First-principles data

| Crystal | Symmetry | System | Functional | Remark | Result |
|---|---|---|---|---|---|
| Li2ZnIn | No. 216 | - | r²SCAN+rVV10 | - | intermediate-to-maximum principal plasma frequency ratio 1 |
| Na2Ta3O6 | No. 182 | - | r²SCAN+rVV10 | - | intermediate-to-maximum principal plasma frequency ratio 1 |
| K2BaPt3P3 | No. 187 | - | DFT (r2SCAN) | - | intermediate-to-maximum principal plasma frequency ratio 1 |
| rutile tantalum dioxide | - | - | r²SCAN+rVV10 | - | intermediate-to-maximum principal plasma frequency ratio 0.40 |
| Na2RhSb | No. 216 | - | DFT (r2SCAN) | - | intermediate-to-maximum principal plasma frequency ratio 1; average interband ε2 from 800 to 2500 nm 10.1; ⟨σ_abs⟩/V over the 700–1350 nm band for a small sphere in H₂O 10.5 μm² per μm³; ⟨σ_abs⟩/V over the 400–700 nm band for a small sphere in H₂O 31.7 μm² per μm³ |
| half-Heusler MgPtSn | - | - | DFT (r2SCAN) | - | intermediate-to-maximum principal plasma frequency ratio 1; average interband ε2 from 800 to 2500 nm 21.0; ⟨σ_abs⟩/V over the 700–1350 nm band for a small sphere in H₂O 2.1 μm² per μm³; ⟨σ_abs⟩/V over the 400–700 nm band for a small sphere in H₂O 42.2 μm² per μm³ |
| rubidium auride | No. 63 | wavelength: 633, thickness: 10 | DFT (PBEsol) | only rough, in a semimetal | intermediate-to-maximum principal plasma frequency ratio 0.74 |
| SrCaPb | No. 194 | - | DFT (r2SCAN) | only rough, in a semimetal | intermediate-to-maximum principal plasma frequency ratio 0.80 |
| CsCl-type PdAl | - | - | DFT (r2SCAN) | - | intermediate-to-maximum principal plasma frequency ratio 1 |
| YSeS | No. 129 | - | r²SCAN+rVV10 | - | intermediate-to-maximum principal plasma frequency ratio 1 |
| BaCuSi | No. 198 | - | DFT (r2SCAN) | - | intermediate-to-maximum principal plasma frequency ratio 1 |
| CsCu12Se12 | No. 69 | - | r²SCAN+rVV10 | - | intermediate-to-maximum principal plasma frequency ratio 1 |
| MgPdAs | No. 216 | - | DFT (r2SCAN) | - | intermediate-to-maximum principal plasma frequency ratio 1 |
| KCu8Se8 | No. 139 | - | r²SCAN+rVV10 | - | intermediate-to-maximum principal plasma frequency ratio 1 |
| BiSnTe4 | No. 164 | - | r²SCAN+rVV10 | only rough, in a semimetal | intermediate-to-maximum principal plasma frequency ratio 1 |
| KMoO3 | No. 221 | - | DFT (r2SCAN) | - | intermediate-to-maximum principal plasma frequency ratio 1; redness minus yellowness (a* − b*) 33 |
| Al5Zr19N24 | No. 156 | - | DFT (r2SCAN) | - | intermediate-to-maximum principal plasma frequency ratio 1 |
| Li2CaRh | Fm-3m | - | DFT (r2SCAN) | - | intermediate-to-maximum principal plasma frequency ratio 1; average interband ε2 from 800 to 2500 nm 23.1; ⟨σ_abs⟩/V over the 700–1350 nm band for a small sphere in H₂O 5.5 μm² per μm³; ⟨σ_abs⟩/V over the 400–700 nm band for a small sphere in H₂O 12.6 μm² per μm³ |
| BaSn2 | No. 164 | - | DFT (r2SCAN) | only rough, in a semimetal | intermediate-to-maximum principal plasma frequency ratio 1 |
| Li2PbBi | No. 225 | - | DFT (r2SCAN) | - | intermediate-to-maximum principal plasma frequency ratio 1 |
| Na7InS3 | No. 164 | - | r²SCAN+rVV10 | - | intermediate-to-maximum principal plasma frequency ratio 1 |
| Ba3ThB24 | No. 229 | - | DFT (r2SCAN) | - | intermediate-to-maximum principal plasma frequency ratio 1 |
| SrMgSb2 | P4/nmm | - | DFT (r2SCAN) | - | intermediate-to-maximum principal plasma frequency ratio 1 |
| HgI4 | C222 | - | r²SCAN+rVV10 | - | intermediate-to-maximum principal plasma frequency ratio 0.53 |